First-principles data

tin sesquioxide (R-3, #148), +1.2% (0001) biaxial strain; r2SCAN+rVV10; strain-induced change in total energy: 2.934 meV per atom; half-trace of the in-plane stress tensor (compression negative): 2.312 GPa
ZrSn2S2Se4 (P3m1, #156), uniaxially strained by +2.4% along [0001], zero transverse strain; rVV10; strain-induced change in total energy: 1.478 meV per atom; uniaxial stress (+ tensile, − compressive): 0.728 GPa